DFT results

Si(110)/SiO2 interfacial Ge hop (path Si(0)-C-CH2, Si(1+) replaced by C, O replaced by CH2, model A, entry #46, Si-Si 2.36 Å, Si-O-Si 146 deg, strain +0.2%) | HSE06 | energy change ΔE of the diffusion jump -0.526 eV | diffusion barrier 1.96 eV
C hopping along Si⁰-Si²⁺-NH(for O) at a Si(001)/SiO2 interface, model A (entry 47: Si-Si 2.36 Å, Si-O-Si 147°) | r2SCAN (VASP, on a learned potential's structure) | energy change ΔE of the diffusion jump 1.47 eV | diffusion barrier 2.63 eV
Pb hopping along Si²⁺-O-Si⁴⁺ at a rough Si(001)/SiO2 interface (across 15: Si-O-Si 142°) | PET-MAD (a learned potential) | energy change ΔE of the diffusion jump 0.797 eV | diffusion barrier 1.33 eV
O hopping along NH(for O)-Si⁴⁺-CH2(for O) in amorphous SiO2, model D (around 18: Si-O-Si 116° and 148°) | r2SCAN (VASP, relaxed, test path: True) | energy change ΔE of the diffusion jump -1.27 eV | diffusion barrier 3.42 eV
P diffusion via the O–Si⁴⁺–O path around site 20 (∠Si–O–Si = 140° and 120°) in Si(111)/SiO2 interface model A at a strain of -3.1% | PET-MAD (a learned potential) | energy change ΔE of the diffusion jump 0.340 eV | diffusion barrier 2.22 eV
Ga atom jumping along Si(0)–Si(III)–O in Si(110)/SiO2 interface model A (entry 34, Si–Si = 2.42 Å, Si–O–Si = 143°) at strain ε = +2.0% | PET-MAD (a learned potential) | energy change ΔE of the diffusion jump 0.967 eV | diffusion barrier 0.967 eV
Si⁰→Si¹⁺→O hop of germanium at the (110)-oriented Si/SiO2 interface (structural model A, entry no. 10, Si–Si = 2.35 Å, Si–O–Si = 135°) with +4.2% applied strain | HSE06 | energy change ΔE of the diffusion jump 0.287 eV | diffusion barrier 1.30 eV
Si hopping along Si³⁺-NH(for O)-Si⁴⁺ at a Si(110)/SiO2 interface, model D (across 3: Si-O-Si 125°) at +2.0% strain | HSE06 (CP2K, on relaxed structures, test path: True) | energy change ΔE of the diffusion jump 0.598 eV | diffusion barrier 1.76 eV
germanium jump along the O–Sn–O linkage, where tin substitutes for Si⁴⁺, around site 1 (Si–O–Si bond angles 125° and 138°) in Si(110)–SiO2 interface model A strained by +4.0% | r2SCAN (VASP, on a learned potential's structure, spin orbit: False) | energy change ΔE of the diffusion jump 0.0129 eV | diffusion barrier 1.74 eV
Rb hop NH (O site) → Si⁴⁺ → O in a-SiO2 (model A, around site 116, Si-O-Si = 154° and 141°) | HSE06 | energy change ΔE of the diffusion jump 0.787 eV | diffusion barrier 2.82 eV
Pd migration along the Si⁰-Si²⁺-O path at the Si(001)/SiO2 interface under +2.0% strain (model B, entry 35, Si-Si bond length 2.42 Å, Si-O-Si bond angle 145°) | PET-MAD (a learned potential) | energy change ΔE of the diffusion jump -0.371 eV | diffusion barrier 0.245 eV
S migration along the Si⁰–Si²⁺–O path at the Si(001)/SiO2 interface (model A, entry 55, Si–Si distance 2.37 Å, Si–O–Si angle 148°) | PET-MAD (a learned potential, repeats: 2x2x1) | energy change ΔE of the diffusion jump 2.55 eV | diffusion barrier 3.42 eV
N migration along the NH–Si⁴⁺–NH path (each NH replacing O) at the Si(110)/SiO2 interface under -1.2% strain (model A, around site 19, Si–O–Si angles of 139° and 147°) | r2SCAN (VASP, on a learned potential's structure) | energy change ΔE of the diffusion jump -0.236 eV | diffusion barrier 2.25 eV
Sb hop Si²⁺ → Si³⁺ → O in model B of the Si(001)–SiO2 interface (entry 6, Si–Si distance 2.32 Å, Si–O–Si angle 137°) | PET-MAD (a learned potential) | energy change ΔE of the diffusion jump 0.950 eV | diffusion barrier 0.95 eV
B hopping along Si¹⁺-Si¹⁺-CH2(for O) at a Si(110)/SiO2 interface, model A (entry 30: Si-Si 2.36 Å, Si-O-Si 143°) at -1.2% strain | r2SCAN (VASP, on a learned potential's structure, mesh: 2) | energy change ΔE of the diffusion jump 0.272 eV | diffusion barrier 0.471 eV
Si migration along the Si⁰-Si²⁺-O path at the Si(110)/SiO2 interface (model D, entry 40, Si-Si bond length 2.34 Å, Si-O-Si bond angle 140°) | PET-MAD (a learned potential) | energy change ΔE of the diffusion jump 0.200 eV | diffusion barrier 0.978 eV